First-principles data

Within HSE06, MgSi4 in I4/m is found to have a calculated band gap of 0.00 eV. Within HISS, Zr3MgN in Pmmm (-3.6% equibiaxial strain in (100)) is found to have a calculated band gap of 0.00 eV. Within HSE06, B4PAsSb2 in R3m (+1% [11-20] uniaxial strain) is found to have a calculated band gap of 1.01 eV. Within HSE06, LiCN in Pmmn is found to have a calculated band gap of 5.78 eV.